Computed values

formula & method & remark & E_act vs. separately adsorbed reactants [eV] \\
\hline
reaction of adsorbed Al(CH3)3 with adsorbed RhCl(CO)2 to form adsorbed Al(CH3)3Cl and Rh(CO)2 on Rh(100) & RPBE//rev-vdW-DF2 & DFT didn't follow the whole path; the top lies below the separated reactants or products & 0.09 \\